With PBEsol+D3(BJ), we obtain for ClF3 (chlorine trifluoride) in Cmc2_1 a harmonic average of the effective mass of holes over crystal directions of 3.578 m₀.
With CHGNet 0.3.0 (machine-learned potential), we obtain for SnSi2O6 in C2 (-0.75% biaxial strain in the (001) plane) a strain energy Es of 0.155 meV atom⁻¹ and an avg. in-plane stress (+ = tension) of -0.204 GPa.
With PBEsol, we obtain for NbMoN2 in Cm (+2% biaxial strain in the (001) plane) a density of electronic states g(E) within roughly 0.4 eV on either side of the Fermi level of 0.390 states/eV per atom, a strain energy Es of 17.56 meV atom⁻¹ and an avg. in-plane stress (+ = tension) of 13.88 GPa.
With SevenNet-l3i5 (machine-learned potential), we obtain for Li2TaNbO6 in R-3 (+2% biaxial strain in the (0001) plane, other dimensions held) a strain energy Es of 7.919 meV atom⁻¹ and an avg. in-plane stress (+ = tension) of 5.447 GPa.